Simulation summary

- AgO4PZn (I-4), biaxially strained by -1.6% in the (001) plane: PBEsol+U (remark: without LO-TO splitting) ω_max(Γ) 996 cm^-1
- MoTa7 (Cmmm), biaxially strained by -2.4% in the (010) plane: r2SCAN meta-GGA (remark: without LO-TO splitting) ω_max(Γ) 212 cm^-1
- Ge2Hf6Ni (P-62m), uniaxial ε_[0001] = +1%, ε⊥ = 0: PET-OMAD-S (machine-learned potential) (remark: without LO-TO splitting) ω_max(Γ) 223 cm^-1
- CrMn2Sn (F-43m): DFT (PBEsol) (remark: doubtful; without LO-TO splitting) ω_max(Γ) 260 cm^-1
- Hf2MoN2Ti (Amm2): DFT (PBEsol) (remark: without LO-TO splitting) ω_max(Γ) 624 cm^-1
- F6NiSc (R-3), under an applied pressure of 3 GPa: PET-OMat-S (machine-learned potential) (remark: without LO-TO splitting) ω_max(Γ) 608 cm^-1
- Cu4MnSe4 (I-42m), under an applied pressure of 4 GPa: PET-OMat-S (machine-learned potential) (remark: without LO-TO splitting) ω_max(Γ) 254 cm^-1
- AgGaTe2 (P3m1): r²SCAN+rVV10 (remark: without LO-TO splitting) ω_max(Γ) 231 cm^-1